DFT results

ScB5N6 (Amm2) by PBE+D3(BJ) → density 2.697 g/cm³, mean distance to the nearest neighbour 1.508 Å, mean distance from Sc to its 3 nearest neighbours 1.952 Å
PbSi2N4 (R3m) by GGA-PBEsol → density 7.034 g/cm³, mean distance to the nearest neighbour 1.877 Å, lattice constant a 5.791 Å, lattice constant c 15.58 Å, mean distance from Pb to its 4 nearest neighbours 2.169 Å
LiCuHgI4 (P222) by GGA-PBE → density 5.035 g/cm³, mean distance to the nearest neighbour 2.694 Å, lattice constant a 6.296 Å, lattice constant b 6.373 Å, lattice constant c 6.400 Å, mean distance from Cu to its 4 nearest neighbours 2.636 Å
ScHf3N (Cmcm) by GGA-PBEsol → density 11.03 g/cm³, mean distance to the nearest neighbour 2.345 Å, lattice constant a 3.161 Å, lattice constant b 12.01 Å, lattice constant c 9.429 Å, mean distance from Hf to its 2 nearest neighbours 2.231 Å
Ti2Nb2MnFe7 (P3m1) by DFT-LDA → density 8.537 g/cm³, mean distance to the nearest neighbour 2.420 Å, lattice constant a 4.647 Å, lattice constant c 7.566 Å, mean distance from Fe to its 6 nearest neighbours 2.330 Å, mean distance from Mn to its 6 nearest neighbours 2.339 Å
Al3Ga5As8 (Cm) by r2SCAN meta-GGA → density 4.684 g/cm³, mean distance to the nearest neighbour 2.454 Å, lattice constant a 13.30 Å, lattice constant b 4.014 Å, lattice constant c 13.88 Å, β of the conventional cell 100.1 °
aluminum monoxycarbide (R3m) by PBE+D3(BJ) → density 2.995 g/cm³, mean distance to the nearest neighbour 1.913 Å, mean distance from Al to its 4 nearest neighbours 1.951 Å; vs measured: Al2CO (wurtzite, P63mc): density = 3.09 g/cm³ (X-ray density)
Hf3Co2RuB3 (Amm2) by GGA-PBEsol → density 12.21 g/cm³, mean distance to the nearest neighbour 2.318 Å, lattice constant a 3.244 Å, lattice constant b 10.60 Å, lattice constant c 6.222 Å, mean distance from Ru to its 12 nearest neighbours 2.578 Å
SnPbSi4C5Ge (Cm) by r2SCAN meta-GGA → density 5.710 g/cm³, mean distance to the nearest neighbour 1.995 Å, lattice constant a 17.93 Å, lattice constant b 3.235 Å, lattice constant c 6.033 Å, β of the conventional cell 108.3 °
Ag2AlGaO4 (P2/m) by GGA-PBEsol → density 6.829 g/cm³, mean distance to the nearest neighbour 1.972 Å, mean distance from Ga to its 6 nearest neighbours 1.990 Å, mean distance from Al to its 6 nearest neighbours 1.930 Å
AlGaN2 (Pmn2_1) by GGA-PBE → density 4.625 g/cm³, mean distance to the nearest neighbour 1.916 Å, lattice constant a 3.172 Å, lattice constant b 5.495 Å, lattice constant c 5.137 Å, mean distance from Al to its 4 nearest neighbours 1.912 Å
Si2GeN4 (P21/m) by GGA-PBE → density 3.881 g/cm³, mean distance to the nearest neighbour 1.758 Å, lattice constant a 7.792 Å, lattice constant b 2.985 Å, lattice constant c 7.824 Å, β of the conventional cell 119.7 °
AlGaSb2 (P-4m2) by GGA-PBE → density 4.689 g/cm³, mean distance to the nearest neighbour 2.694 Å, mean distance from Ga to its 4 nearest neighbours 2.694 Å, mean distance from Al to its 4 nearest neighbours 2.695 Å
AlGa5As2Sb4 (C222) by DFT-LDA → density 5.405 g/cm³, mean distance to the nearest neighbour 2.544 Å, lattice constant a 5.919 Å, lattice constant b 17.76 Å, lattice constant c 5.919 Å, mean distance from Ga to its 4 nearest neighbours 2.555 Å
Ta2W2Se7Te (Cm) by PBE+D3(BJ) → density 9.249 g/cm³, mean distance to the nearest neighbour 2.568 Å, lattice constant a 26.19 Å, lattice constant b 3.383 Å, lattice constant c 5.862 Å, β of the conventional cell 102.9 °
cadmium sulfate (Cmcm) by r2SCAN meta-GGA → density 4.729 g/cm³, mean distance to the nearest neighbour 1.606 Å, lattice constant a 6.788 Å, lattice constant b 6.314 Å, lattice constant c 6.831 Å, mean distance from Cd to its 6 nearest neighbours 2.388 Å; vs measured: CdSO4 (rhombic, Pmn21): density = 4.69 g/cm³